At the DFT (PBEsol) level, ordered NiGe₀.₅Si₀.₅(001) surface (P2₁) (4.6 Å film) shows a density of states within about 0.2 eV of the Fermi level of 0.422 states/eV per atom.
At the DFT (PBE) level, body-centered cubic V shows a density of states within about 0.2 eV of the Fermi level of 1.714 states/eV per atom and a mean Fermi velocity of 4.074 10⁵ m/s.
According to DFT (PBE), Mo₃Ge₂Si₄(001) surface (C2/m) (18.6 Å film) has a density of states within about 0.2 eV of the Fermi level of 0.346 states/eV per atom.
According to r²SCAN+SOC, the (11-20) surface of NaSn2As2 (R-3m) (4.1 Å film) has a density of states within about 0.2 eV of the Fermi level of 0.424 states/eV per atom.
According to MS2, LiSc₂Ga₂ (P4/mbm) has a density of states within about 0.2 eV of the Fermi level of 0.688 states/eV per atom.
At the rev-vdW-DF2 level, AlSb(100) surface (I4̄m2) (5.4 Å film) shows a density of states within about 0.2 eV of the Fermi level of 0.321 states/eV per atom.
According to DFT (PBE), orthorhombic IrSi(100) surface (11.1 Å film) has a density of states within about 0.2 eV of the Fermi level of 0.598 states/eV per atom.
According to DFT (PBEsol), orthorhombic FeTe₂(001) surface (7.7 Å film) (remark: doubtful) has a density of states within about 0.2 eV of the Fermi level of 0.901 states/eV per atom.
According to DFT (PBEsol), the (111) surface of RhAl3 (Pm-3m) (13.3 Å film) has a density of states within about 0.2 eV of the Fermi level of 0.288 states/eV per atom.
At the DFT (PBE) level, LaPdGa₃(100) surface (I4̄m2) (6.3 Å film) shows a density of states within about 0.2 eV of the Fermi level of 0.585 states/eV per atom.
At the DFT (PBEsol) level, CoNi₃B₂(110) surface (Fmm2) (5.4 Å film) shows a density of states within about 0.2 eV of the Fermi level of 0.919 states/eV per atom, a spin polarisation near the Fermi level of -22.03 % and a largest spin moment on one atom of 0.776 μB.
At the DFT (PBEsol) level, IrPdGe(100) surface (P4/nmm) (5.7 Å film) shows a density of states within about 0.2 eV of the Fermi level of 0.798 states/eV per atom.